DFT results

zinc-blende carborundum, (C_Si–Al_Si) defect complex, 3C polytype, charge -1, Cs symmetry, local vibrational mode: the 4th highest of 4, mostly of atoms other than the defect's C, in a phonon gap
functional: r2SCAN
remark: its lab check passed, but had no case like this
harmonic wavenumber: 663 cm-1
harmonic wavenumber (¹³C in place of ¹²C at the defect's C): 661 cm-1